Simulation summary

Compound & Symmetry & Case & Theory & Remark & m$_{loc}$(Ni defect), sign relative to the total moment of the cell [Bohr magnetons] \\
\hline
niobium trialuminide & I4/mmm, No. 139 & Ni$_{\mathrm{Al}}$, the 2b Al site, D022 structure & RPBE & it's magnetic in only some functionals & 0.00 \\
Ru$_{2}$Al$_{3}$ & I4/mmm, No. 139 & Ni$_{\mathrm{Al}}$, the 4e Al site & PBEsol & it's magnetic in only some functionals & 0.00 \\